1. CF2 adsorbed on monolayer WSe2 (freestanding), associative (non-dissociative) adsorption at 0.66 nm⁻²: RPBE-D3//r²SCAN+rVV10 (remark: not checked against measurements) adsorption energy (negative if bound) -0.15 eV
2. two-atom system of uncharged Mn and Hg in free space, lowest potential curve found, separated-atom asymptote set to zero: scalar-relativistic r²SCAN (remark: not checked against measurements) interaction energy (0.7 Å apart) 762.9 eV, interaction energy (0.8 Å apart) 444.5 eV, interaction energy (0.9 Å apart) 271.1 eV, interaction energy (1 Å apart) 171.5 eV, interaction energy (1.1 Å apart) 112.0 eV, interaction energy (1.2 Å apart) 75.28 eV
3. anatase TiO2 with 2 La for Ti and 1 O vacancy in 12 formula units, lowest arrangement found, stress-free: DFT (PBEsol) (remark: the same calculation in r2SCAN+rVV10 missed its lab check; the rutile cell is probably only metastable; the rutile cell is partly reconstructed; the rutile cell can't hold a distortion that may lower it; the anatase cell is partly reconstructed; these methods wrongly put other TiO2 phases below rutile) energy relative to the rutile phase -82.7 meV per formula unit
4. rock-salt MgO, N_O-B_Mg pair, global-minimum configuration found for each charge state: r2SCAN meta-GGA (remark: not checked against measurements) relaxation volume (charge -2, Fermi level at the valence band top) 15.6 Å³, relaxation volume (charge -2, Fermi level at the conduction band bottom) -4.0 Å³, slope of the formation energy with tensile biaxial strain in the (001) plane (charge -2, Fermi level at the valence band top, minimum over orientations) -322 meV/%, slope of the formation energy with tensile biaxial strain in the (001) plane (charge -2, Fermi level at the valence band top, maximum over orientations) -176 meV/%, slope of the formation energy with tensile strain under uniaxial stress along [110] (charge -2, Fermi level at the valence band top, minimum over orientations) -153 meV/%, slope of the formation energy with tensile strain under uniaxial stress along [110] (charge -2, Fermi level at the valence band top, maximum over orientations) -84 meV/%
5. interstitial F in amorphous In-Ga-Zn oxide (In:Ga:Zn = 2:1:2), at a site where it rests at charge -1 as a fluoride ion, with F bonded to Zn at 1.97 Å, In at 2.32 Å, Fermi level at the conduction band minimum, against ½F2: DD-PBE0 (remark: a learned potential made the glass; not checked against measurements; one site in one model) formation energy (charge -1) -3.30 eV
6. amorphous SiO2 with 4.1 Si-CH3 per nm², etch step (*O)3Si(CH3) + HF(g) + NH3(g) → (*O)3SiF + CH4(g) + NH3(g) (HF replacing CH3, with NH3 as the proton's relay), at the Si that starts bonded to O at 1.62, O at 1.64, O at 1.67 and C at 1.85 Å, whose 1.85 Å bond breaks, 1.45 nm² cell: r²SCAN+rVV10 (remark: one patch of a glass that a learned potential made; one site of one small amorphous model; charges from the smooth valence density) Bader charge of the reacting Si atom at the transition state 3.17 e, Bader charge of the reacting C atom at the transition state -0.61 e, Bader charge of the reacting F atom at the transition state -0.87 e, Bader charge of the reacting N atom at the transition state -1.25 e
7. reaction Ni(cyclo[CCHCHCHCH])(CH2CHCH2)* → Ni(CH2CHCH2)* + cyclo[CCHCHCHCH]* on Ni/Si-terminated NiSi(111): harmonic transition-state theory on rev-vdW-DF2 (remark: this method missed its lab check on barriers; the barrier may be far too high, as the path may not begin at the reactant's lowest pose; DFT didn't follow the whole path) log10 of the forward rate constant in s⁻¹ (200 °C) 7.4, log10 of the forward rate constant in s⁻¹ (300 °C) 8.2, log10 of the forward rate constant in s⁻¹ (400 °C) 8.8, log10 of the backward rate constant in s⁻¹ (300 °C, per site at unit coverages) 3.6
8. B2 NiAl [No. 221], Ge_Al: r2SCAN meta-GGA (remark: not checked against measurements) isotropic principal value of the elastic dipole (positive if it expands the crystal) 0.6 eV
9. clean Ru(0001) surface, reaction Ru(EtCp)(NC4H4) → C11H12NRu* + H* (by C-H scission; Ru(EtCp)(NC4H4) = (ethylcyclopentadienyl)(pyrrolyl)ruthenium) at a full inhibitor layer of butanethiol (bound by BuSH → C4H9S* + ½ H2; 5.7 per nm²), less one molecule per cell,, 1.57 nm² surface unit cell: r²SCAN+rVV10 (remark: not checked against measurements; an unconfirmed saddle) transition-state energy (relative to the separated reactants) 0.61 eV, activation barrier (from the adsorbed state) 1.25 eV, shift of the transition-state energy by the inhibitor (inhibited less uninhibited surface, each at its best site) 4.06 eV
10. Si22C22O33H66 supercell representing low-k OSG (SiCOH) with one terminal methyl per Si, reaction Si-O + H2 → Si-H + H-O of one molecule with one Si-O bond, representative site, bond length 1.63 Å, first shell of attacked Si: 3 O + 1 C, first shell of leaving O: 2 Si at 148° to the bond, transition-state value: r²SCAN+rVV10 (remark: the glass is a bond-switching model) Bader charge of the attacked Si 3.07 e, Bader charge of the leaving O -1.53 e, Bader charge of the molecule's attacking H -0.62 e, Bader charge of the transferred H 0.56 e
11. bare α-Al2O3(0001), ordered monolayer of the phosphonic acid C6H6F9O3P (R-PO(OH)2 → RPO3H* + H*, R = 1H,1H,2H,2H-perfluorohexyl, H* on a surface anion), 3.41 molecules per nm², 2 per cell: rev-vdW-DF2 (remark: this kind of calculation missed its lab check; such changes were mostly too negative; protons moved, so the layer isn't quite the equation's product; includes a rearrangement of the surface) change in work function on coating (the step in the vacuum level, with no band bending) 2.04 eV
12. amorphous indium gallium oxide (In:Ga = 3:1 in atomic ratio) with interstitial oxygen, incorporated as peroxide when the defect charge is 0, one O forming bonds of 2.20 and 2.24 Å to In, the other of 1.89 Å to Ga and 2.14 Å to In, Fermi level at the CB minimum, chemical potential set by ½O2: HSE06 (relaxed in HSE06) (remark: a learned potential made the glass; not checked against measurements, and a related check on crystals missed; one site in one model) formation energy (charge 0) 0.69 eV, formation energy (charge -1) 0.35 eV, formation energy (charge -2) -0.50 eV